First-principles data

* GaAl5P2As4 in P3m1: DFT (r2SCAN) lattice constant a 3.966 angstrom, lattice parameter c 19.43 angstrom
* tetragonal Li$_{2}$BaTiO$_{4}$ in I-42m, neutral antisite titanium on the lithium sublattice ($\mathrm{Ti_{Li}}$), calculated in a cell of 32 atoms: DD-r2SCANH (remark: doubtful: the run may have ended in a false, metastable or unconverged electronic or spin state) calculated largest E$_{g}$ near the Fermi energy 4.050 eV, calculated HOMO-LUMO energy gap ΔE$_{HL}$ 0.000 eV, maximum local spin moment 0.296 μ_B
* tetragonal MnIr$_{4}$ in I4/m, (001)-oriented surface, 3.8 Å slab: hybrid DFT (HSE06) (remark: not the ground state; doubtful) DOS within ~0.2 eV of E$_{F}$ 0.829 states/eV per atom, spin polarisation of the electronic states near the Fermi level 6.89 %
* orthorhombic BaRh$_{2}$In$_{5}$ in Immm, (010)-oriented surface, 7.8 Å slab: hybrid DFT (HSE06) work function Φ 3.55 eV
* monoclinic Sr$_{2}$Ru$_{3}$O$_{8}$ in C2/m: AM05 calculated band gap 0.00 eV
* orthorhombic In$_{6}$P$_{4}$SbAs in C222: SevenNet-0 (machine-learned potential) polycrystalline longitudinal sound velocity 3.890 km/s, polycrystalline transverse sound velocity 2.016 km/s, Debye temperature (elastic) 220.0 K
* RuB2 in Pmmn, Sb substituting for Ru, 12.5% Sb: DFT (r2SCAN) lattice constant a 2.911 angstrom, unit cell dimension b 4.706 angstrom, lattice parameter c 4.074 angstrom, mean distance between the dopant and its 8 nearest neighbours 2.324 angstrom, change in average atomic volume 3.579 %
* CuAg3Zn2Si2S8 in C2: DFT (PBEsol) ΔE$_{f}$ -0.54 eV atom⁻¹